formula & case & theory & remark & result \\
\hline
oxygen vacancy (V_O) in amorphous indium gallium zinc oxide with In:Ga:Zn = 1:3:6 & model 8 (154 atoms/cell), Fermi level at E$_{C}$, reservoir ½O$_{2}$ & HSE06 (relaxed in HSE06) & a learned potential made the glass; not checked against measurements & formation energy E^f[X^q] of the lowest-energy site, q = +2 2.61 eV; formation energy E^f[X^q] of the lowest-energy site, q = 0 2.57 eV \\
clean Mo(110) surface & one impact of a neutral 25 eV H atom, normal incidence, aimed 0.1 Å from the topmost Mo atom, impact parameters 0.10 Å to top-layer Mo and 1.47 Å to Mo lying 2.1 Å below the top, slab temperature 0 K, at maximum force on the projectile & r2SCAN molecular dynamics & one trajectory, not a mean; leaves out the loss to the electrons, which may be larger & force acting on the projectile 130.4 eV/Å; internuclear distance between the projectile and the closest Mo atom 0.79 Å; projectile depth coordinate measured from the host's highest atom (positive into the solid) -0.77 Å; projectile kinetic energy E$_{k}$ 0.41 eV \\
Si(100)-(2×1), with one H on each dimer atom & reaction Mo(cht)(CO)3 → Mo(cht)(CO)2* + CO (Mo(cht)(CO)3 = tricarbonyl(cycloheptatriene)molybdenum), 1.18 nm² cell & ωB97M-V//r2SCAN+rVV10 & not checked against measurements & E(adsorbed products) − E(separated reactants) 0.10 eV; reaction energy from the separated reactants to the separated products 0.22 eV; reaction energy for desorption of the gaseous product 0.12 eV \\
2×1 reconstruction of Ge(100) with one H at each end of every dimer & ordered monolayer of the alkene C20H40 (Ge-H* + R-CH=CH2 → Ge-CH2CH2R*, R = octadecyl), 1-molecule cell, 3.13 molecules/nm² & BEEF-vdW on rev-vdW-DF2 geometries & not checked against measurements & monolayer formation energy per molecule from the uncoated substrate and the vapor (negative values favorable) -2.22 eV \\